Simulation summary

tetragonal Ge2LaMnPd (I-4m2) by HSE06 => D(E) averaged from about 0.2 eV below to about 0.2 eV above EF 0.241 states/eV per atom, spin polarization near the Fermi level 13.08 %, Hill shear modulus 56.68 GPa, VRH Young's modulus 142.2 GPa, stiffness matrix element C11 169.9 GPa, stiffness matrix element C12 54.40 GPa